| Compound | Space group | Case | Theory | Remark | Result |
|---|---|---|---|---|---|
| CaIrO$_3$ | P6$_3$22 | +1.5% biaxial strain in the (0001) plane | r2SCAN+SOC | doubtful | strain energy per atom 3.351 meV per atom |
| orthorhombic perovskite LaInO$_3$ | - | +1.2% biaxial strain in the (001) plane | PET-OMAD-S (machine-learned potential) | - | strain energy per atom 2.538 meV per atom; average of the two in-plane principal stresses (tension taken as positive) 2.323 GPa |
| Sn2Ge5Te7 | R-3m | +1% uniaxial strain along [0001] | r2SCAN | - | strain energy per atom 0.515 meV per atom; uniaxial stress (tension positive) 0.676 GPa |
| Pt$_5$Pd$_2$Zn | I4/mmm | -2.4% biaxial strain in the (100) plane | PET-OMAD-S (machine-learned potential) | - | strain energy per atom 11.88 meV per atom; average of the two in-plane principal stresses (tension taken as positive) -5.904 GPa |
| SrTa$_2$O$_6$ | C2/m | +1.5% biaxial strain in the (100) plane | BEEF-vdW | - | strain energy per atom 3.591 meV per atom; average of the two in-plane principal stresses (tension taken as positive) 2.688 GPa |
| ST12 Ge | - | +3% biaxial strain in the (100) plane | PET-OMat-S (machine-learned potential) | - | strain energy per atom 14.32 meV per atom; average of the two in-plane principal stresses (tension taken as positive) 3.285 GPa |
| orthorhombic CuNdNi4 | Cmmm | -0.75% biaxial strain in the (001) plane | PET-OMat-S (machine-learned potential) | - | strain energy per atom 1.191 meV per atom; average of the two in-plane principal stresses (tension taken as positive) -1.822 GPa |
| β-SnSe | Cmcm | -3% biaxial strain in the (001) plane | rVV10 | - | strain energy per atom 9.913 meV per atom; average of the two in-plane principal stresses (tension taken as positive) -1.959 GPa |
| YNbSe$_4$ | C2/c | +2.25% biaxial strain in the (100) plane | r2SCAN | - | strain energy per atom 8.376 meV per atom; average of the two in-plane principal stresses (tension taken as positive) 2.389 GPa |
| C$_3$Si | Pmma | +3% biaxial strain in the (001) plane | Tersoff (force field) | doubtful: it relaxed to a cell whose proportions differ from the given one's by over 8% | strain energy per atom 129.0 meV per atom; average of the two in-plane principal stresses (tension taken as positive) 47.13 GPa |
| Lu5Se4S | I4/mmm | -1% biaxial strain in the (001) plane | PET-MAD-S 1.6 (machine-learned potential) | - | strain energy per atom 3.291 meV per atom; average of the two in-plane principal stresses (tension taken as positive) -2.499 GPa |
| TiMnTe4 | P-3m1 | +3% biaxial strain in the (0001) plane | rev-vdW-DF2 | - | strain energy per atom 9.192 meV per atom; average of the two in-plane principal stresses (tension taken as positive) 2.070 GPa |